[derived from Berry phases for the Born charges (r²SCAN+U)] TlFeMo2O8 [P-3, no. 147]: largest principal Born effective charge of Mo = 4.66 e
[derived from Berry phases for the Born charges (r²SCAN+U)] Gd2Mo3O12 [C2/c]: largest principal Born effective charge of Mo = 5.87 e
[derived from Berry phases for the Born charges (r²SCAN+U)] AgFeMo2O8 [P2/c, no. 13]: largest principal Born effective charge of Mo = 7.70 e
[derived from Berry phases for the Born charges (r²SCAN+U)] scheelite-type NaCeMo2O8 [I-4, no. 82]: largest principal Born effective charge of Mo = 5.73 e
[derived from Berry phases for the Born charges (r²SCAN+U)] monoclinic Gd2MoO6: largest principal Born effective charge of Mo = 6.23 e
[derived from Berry phases for the Born charges (r²SCAN+U)] Ca2TaMoO6 [P21/m, no. 11]: largest principal Born effective charge of Mo = 4.07 e